{"compound": "rhombohedral ordered In0.2Al0.8P0.4Sb0.6", "space_group": "R3m, #160", "method": "r²SCAN", "remark": "doubtful", "c-axis phonon thermal conductivity κ_ph at T = 300 K [W m-1 K-1]": 6.542}
{"compound": "NaRhSSe", "space_group": "R3m", "method": "GGA-PBEsol", "remark": "doubtful: two programs disagree under PBEsol", "c-axis phonon thermal conductivity κ_ph at T = 300 K [W m-1 K-1]": 1.522}
{"compound": "trigonal MgCdZn4Te6", "space_group": "P3m1, #156", "method": "r²SCAN", "remark": "doubtful", "c-axis phonon thermal conductivity κ_ph at T = 300 K [W m-1 K-1]": 4.563}
{"compound": "tetragonal CuTl2PS2", "space_group": "I-4m2, #119", "method": "r²SCAN", "remark": "doubtful; metallic, and in good metals electrons carry most of the heat; the lattice part leaves out scattering by electrons, so may be too high", "c-axis phonon thermal conductivity κ_ph at T = 300 K [W m-1 K-1]": 2.929}
{"compound": "KRhO2", "space_group": "R-3m", "method": "r²SCAN", "remark": "doubtful: two programs disagree under PBEsol", "c-axis phonon thermal conductivity κ_ph at T = 300 K [W m-1 K-1]": 11.73}
{"compound": "rhombohedral ordered Mg0.4Zn0.6Se0.8Te0.2", "space_group": "R3m, #160", "method": "r²SCAN", "remark": "doubtful", "c-axis phonon thermal conductivity κ_ph at T = 300 K [W m-1 K-1]": 5.030}
{"compound": "LaOI", "space_group": "P4/nmm", "method": "rev-vdW-DF2", "remark": "doubtful: two programs disagree under rev-vdW-DF2", "c-axis phonon thermal conductivity κ_ph at T = 300 K [W m-1 K-1]": 1.044}
{"compound": "rhombohedral AlSCl", "space_group": "R3m, #160", "method": "rev-vdW-DF2", "remark": "doubtful: two programs disagree under rev-vdW-DF2", "c-axis phonon thermal conductivity κ_ph at T = 300 K [W m-1 K-1]": 1.526}
{"compound": "layered LiNbO2", "method": "r²SCAN", "remark": "doubtful: two programs disagree under PBEsol", "c-axis phonon thermal conductivity κ_ph at T = 300 K [W m-1 K-1]": 6.074}
{"compound": "trigonal ordered In0.25Ga0.75Sb", "space_group": "P3m1, #156", "method": "GGA-PBEsol", "remark": "doubtful", "c-axis phonon thermal conductivity κ_ph at T = 300 K [W m-1 K-1]": 8.253}
{"compound": "rhombohedral CdAl4As4Se", "space_group": "R3m, #160", "method": "r²SCAN", "remark": "doubtful", "c-axis phonon thermal conductivity κ_ph at T = 300 K [W m-1 K-1]": 5.024}
{"compound": "trigonal Mg3Hg2ZnTe6", "space_group": "P3m1, #156", "method": "r²SCAN", "remark": "doubtful", "c-axis phonon thermal conductivity κ_ph at T = 300 K [W m-1 K-1]": 0.769}
{"compound": "rhombohedral ordered Cd0.75Mg0.25S0.25Te0.75", "space_group": "R3m, #160", "method": "r²SCAN", "remark": "doubtful", "c-axis phonon thermal conductivity κ_ph at T = 300 K [W m-1 K-1]": 3.529}
{"compound": "HfZrN2O", "space_group": "I4mm", "system": "at 6 GPa", "method": "GGA-PBEsol", "remark": "doubtful: two programs disagree under PBEsol", "c-axis phonon thermal conductivity κ_ph at T = 300 K [W m-1 K-1]": 5.856}
{"compound": "trigonal In3Ga3P4As2", "space_group": "P3m1, #156", "method": "GGA-PBEsol", "remark": "doubtful", "c-axis phonon thermal conductivity κ_ph at T = 300 K [W m-1 K-1]": 9.992}
{"compound": "rhombohedral Al2CO", "space_group": "R-3m, #166", "system": "at 6 GPa", "method": "r²SCAN", "remark": "doubtful", "c-axis phonon thermal conductivity κ_ph at T = 300 K [W m-1 K-1]": 19.15}
{"compound": "rhombohedral AlSiTe", "space_group": "R-3m, #166", "method": "rev-vdW-DF2", "remark": "doubtful: two programs disagree under rev-vdW-DF2", "c-axis phonon thermal conductivity κ_ph at T = 300 K [W m-1 K-1]": 2.288}
{"compound": "tetragonal Y2O2Te", "space_group": "I4/mmm, #139", "system": "-1.6% biaxial strain in the (110) plane", "method": "r²SCAN", "remark": "doubtful", "c-axis phonon thermal conductivity κ_ph at T = 300 K [W m-1 K-1]": 2.172}
{"compound": "trigonal ordered In0.5Ga0.5As", "space_group": "P3m1, #156", "experimental value": "In0.5Ga0.5As (alloy, F-43m): thermal conductivity = 0.05 W/(cm K) (polycrystal, lattice part, minimum of the alloy series)", "method": "GGA-PBEsol", "remark": "doubtful", "c-axis phonon thermal conductivity κ_ph at T = 300 K [W m-1 K-1]": 10.27}
{"compound": "tetragonal CuIn2AsSe2", "space_group": "I-4m2, #119", "method": "GGA-PBEsol", "remark": "doubtful", "c-axis phonon thermal conductivity κ_ph at T = 300 K [W m-1 K-1]": 6.117}
{"compound": "tetragonal Mg3BN3", "space_group": "P4/mmm, #123", "method": "r²SCAN", "remark": "doubtful: two programs disagree under PBEsol", "c-axis phonon thermal conductivity κ_ph at T = 300 K [W m-1 K-1]": 13.65}
{"compound": "tetragonal Ba2GeO4", "space_group": "I4/mmm, #139", "method": "GGA-PBEsol", "remark": "doubtful", "c-axis phonon thermal conductivity κ_ph at T = 300 K [W m-1 K-1]": 4.458}
{"compound": "ScZn3AlO6", "space_group": "R3m", "method": "r²SCAN", "remark": "doubtful", "c-axis phonon thermal conductivity κ_ph at T = 300 K [W m-1 K-1]": 9.431}
{"compound": "hexagonal Y2CN2O2", "space_group": "P6_3/mmc, #194", "method": "GGA-PBEsol", "remark": "doubtful: two programs disagree under PBEsol", "c-axis phonon thermal conductivity κ_ph at T = 300 K [W m-1 K-1]": 4.517}